Computed values

(100)-oriented BaMgAsF surface [P4/nmm], film thickness 6.5 Å; GW (G0W0@r²SCAN); computed direct band gap 2.684 eV